Simulation summary

Measurements on SiC (P63mc) find a density of 3.21 g/cm³ (4H). Measurements on SiC (phase not stated) find a cohesive energy of 295 kcal/mol.
Q: What does r²SCAN give for 4H-SiC (P63mc, #186)?
A: The volumetric mass density is 3.22 g/cm3, the energy relative to competing phases is -299 meV per atom and the atomization energy per atom is 6.44 eV per atom.

Q: What does r²SCAN give for the magnesium beryllium oxide MgBeO2 (P3121, #152)?
A: The volumetric mass density is 3.13 g/cm3 and the atomization energy per atom is 5.61 eV per atom.

Task: estimate the r²SCAN result for the niobium vanadium phosphide NbV2P (P42/n, #86).
Answer: volumetric mass density 6.69 g/cm3, energy relative to competing phases 123 meV per atom, atomization energy per atom 5.44 eV per atom and DOS at E_F 0.69 per eV per atom

Q: What does r2SCAN+rVV10 give for the copper scandium sulfide CuScS2 (P3m1, #156)?
A: The volumetric mass density is 4.00 g/cm3, the energy relative to competing phases is -30 meV per atom and the atomization energy per atom is 5.13 eV per atom.

Q: What does r2SCAN+rVV10 give for Cd3Se2S (Cc)?
A: The volumetric mass density is 5.36 g/cm3, the energy relative to competing phases is 3 meV per atom and the atomization energy per atom is 2.82 eV per atom.

Task: estimate the GGA-PBEsol result for half-Heusler BiNiY.
Answer: volumetric mass density 9.08 g/cm3 and energy relative to competing phases -71 meV per atom

Q: What does r²SCAN give for the Na-Mg-Sn compound Na2MgSn (P63/mmc, #194)?
A: The volumetric mass density is 2.86 g/cm3, the energy relative to competing phases is -39 meV per atom and the atomization energy per atom is 2.06 eV per atom.

Q: What does r²SCAN give for the Sc-Pd-Sn compound ScPdSn (P-62c, #190)?
A: The volumetric mass density is 7.69 g/cm3, the energy relative to competing phases is -37 meV per atom, the atomization energy per atom is 4.66 eV per atom and the DOS at E_F is 0.33 per eV per atom.

Q: What does r2SCAN+rVV10 give for In3AgSb2Te2 (P-4m2, #115)?
A: The volumetric mass density is 5.78 g/cm3, the energy relative to competing phases is 12 meV per atom and the atomization energy per atom is 2.95 eV per atom.

Task: estimate the r2SCAN+rVV10 result for BSe2 (P21/c, #14).
Answer: volumetric mass density 3.90 g/cm3, energy relative to competing phases -11 meV per atom and atomization energy per atom 4.07 eV per atom

Q: What does r²SCAN give for thortveitite-type Cd2As2O7?
A: The volumetric mass density is 5.34 g/cm3, the energy relative to competing phases is 7 meV per atom and the atomization energy per atom is 3.94 eV per atom.

Q: What does r²SCAN give for ZrMoN2 (P4/mmm) (no spin)?
A: The volumetric mass density is 8.07 g/cm3, the atomization energy per atom is 6.26 eV per atom and the DOS at E_F is 0.647 per eV per atom.

Task: estimate the r2SCAN+rVV10 result for Ba2MnTe3 (Pnma).
Answer: volumetric mass density 5.41 g/cm3, energy relative to competing phases -18 meV per atom and atomization energy per atom 4.17 eV per atom

Measurements on Sb2S3 (Pnma) find a density of 4.64 g/cm³ (black, 298 K) and a cohesive energy of 3.12 eV per atom (heats of formation).
Task: estimate the r2SCAN+rVV10 result for stibnite Sb2S3 (Pnma).
Answer: volumetric mass density 4.56 g/cm3, energy relative to competing phases -68 meV per atom and atomization energy per atom 3.28 eV per atom

Q: What does r²SCAN give for Ni4Cd (I4/m)?
A: The volumetric mass density is 9.47 g/cm3, the energy relative to competing phases is 137 meV per atom, the atomization energy per atom is 3.81 eV per atom and the DOS at E_F is 1.00 per eV per atom.

Q: What does r²SCAN give for the Ba-La-Ag compound BaLa4Ag5 (P4/mmm, #123)?
A: The volumetric mass density is 7.09 g/cm3, the energy relative to competing phases is 20 meV per atom, the atomization energy per atom is 3.46 eV per atom and the DOS at E_F is 0.80 per eV per atom.

Q: What does r²SCAN give for the Mn-Fe-Ga compound Mn3Fe3Ga2 (P-4m2, #115)?
A: The volumetric mass density is 7.50 g/cm3, the energy relative to competing phases is 47 meV per atom, the atomization energy per atom is 3.77 eV per atom and the DOS at E_F is 0.48 per eV per atom.

Task: estimate the r2SCAN+U result for the cerium manganese oxide Ce4Mn4O11 (Pm, #6).
Answer: volumetric mass density 6.36 g/cm3 and energy relative to competing phases 93 meV per atom

Task: estimate the r²SCAN result for Mg4PdPt (I422).
Answer: volumetric mass density 5.89 g/cm3, energy relative to competing phases 16 meV per atom, atomization energy per atom 3.41 eV per atom and DOS at E_F 0.22 per eV per atom

As measured, AlTi4N3 (P63/mmc) has a density of 4.7 g/cm³ (413 MAX phase).
Q: What does r²SCAN give for AlTi4N3 (P63/mmc)?
A: The volumetric mass density is 4.81 g/cm3, the energy relative to competing phases is -23 meV per atom, the atomization energy per atom is 6.23 eV per atom and the DOS at E_F is 0.15 per eV per atom.

Task: estimate the r²SCAN result for the Sr-Zn compound Sr4Zn (Cmcm, #63).
Answer: volumetric mass density 2.93 g/cm3, atomization energy per atom 1.81 eV per atom and DOS at E_F 0.63 per eV per atom

Q: What does r²SCAN give for perovskite VErO3?
A: The volumetric mass density is 8.05 g/cm3 and the energy relative to competing phases is -35 meV per atom.

Q: What does r²SCAN give for the yttrium iridium boride YIr3B2 (P6/mmm, #191)?
A: The volumetric mass density is 14.23 g/cm3, the energy relative to competing phases is 13 meV per atom, the atomization energy per atom is 7.07 eV per atom and the DOS at E_F is 0.30 per eV per atom.

Experiment gives AgGaSnSe4 (tetragonal) a density of 5.419 g/cm³ (calculated from X-ray cell).
Q: What does r²SCAN give for the silver gallium tin selenide AgGaSnSe4 (I-4, #82)?
A: The volumetric mass density is 5.28 g/cm3, the energy relative to competing phases is 2 meV per atom and the atomization energy per atom is 3.22 eV per atom.

Task: estimate the revTPSS result for A15 PtMo3 (Pm-3n, #223).
Answer: volumetric mass density 13.11 g/cm3 and DOS at E_F 0.94 per eV per atom

Task: estimate the r2SCAN+rVV10 result for the barium yttrium silver telluride BaYAgTe3 (Cmcm, #63).
Answer: volumetric mass density 6.19 g/cm3, energy relative to competing phases -32 meV per atom and atomization energy per atom 4.37 eV per atom

In experiments on CaAl2O4 (P21/c), the density is 2.98 g/cm³.
Q: What does r²SCAN give for the calcium aluminum oxide CaAl2O4 (P21/m, #11)?
A: The volumetric mass density is 3.64 g/cm3, the energy relative to competing phases is -13 meV per atom and the atomization energy per atom is 6.27 eV per atom.

Q: What does r²SCAN give for Sc4SiS2 (Cmcm, #63)?
A: The volumetric mass density is 3.35 g/cm3, the energy relative to competing phases is 35 meV per atom, the atomization energy per atom is 5.30 eV per atom and the DOS at E_F is 0.66 per eV per atom.

Q: What does r²SCAN give for Ni2RhP (I-42m)?
A: The volumetric mass density is 8.93 g/cm3, the energy relative to competing phases is 105 meV per atom, the atomization energy per atom is 4.96 eV per atom and the DOS at E_F is 0.60 per eV per atom.

Experimentally, MoP (P-6m2) has a density of 7.2 g/cm³ (X-ray).
Q: What does r²SCAN give for MoP (P-6m2)?
A: The volumetric mass density is 7.31 g/cm3, the energy relative to competing phases is -114 meV per atom, the atomization energy per atom is 5.22 eV per atom and the DOS at E_F is 0.37 per eV per atom.

Measurements on BaHgS2 (Pmc21) find a density of 5.92 g/cm³ (measured density).
Task: estimate the r²SCAN result for the barium mercury sulfide BaHgS2 (Pmc21, #26).
Answer: volumetric mass density 5.87 g/cm3, energy relative to competing phases -31 meV per atom and atomization energy per atom 3.49 eV per atom

When C (Fd-3m) is measured, the density is 3.52 g/cm³ (diamond, CVD) and the cohesive energy is 717 kJ/mol, or 7.43 eV per atom (diamond, atomization energy).
Task: estimate the r²SCAN result for C (Fd-3m, #227).
Answer: volumetric mass density 3.54 g/cm3, energy relative to competing phases 113 meV per atom and atomization energy per atom 7.50 eV per atom